First-principles data

1. underdense amorphous InGaZnO4 of density 4.75 g/cm³, Zn atom (with a share of the trapped electrons; neighbours O at 1.92, 2.09 and 2.09 Å; nearest metal Zn at 2.32 Å; 2.51 Å from the defect) at interstitial H (charge -1; as a hydroxyl; nearest metals Zn at 2.4 Å, Zn at 2.4 Å, Zn at 2.5 Å, Zn at 2.5 Å and Ga at 2.6 Å): r2SCAN ΔSCF (remark: not checked against measurements; a learned potential made the glass; it may ionize in a larger cell; metals trap two of the electrons, and in HSE06 such forms are almost never as stable as charge +1; without the cell's charged background, about 0.2 eV higher per unit of positive charge) zinc 2p core-level binding energy minus its mean value in the film without defects -0.43 eV